Simulation summary

Compound & Symmetry & System & Method & Ionization potential [eV] \\
\hline
tetragonal Ba2TiO4(001) surface & I4/mmm & t_film = 13.5 Å & HSE06 hybrid DFT & 4.15 \\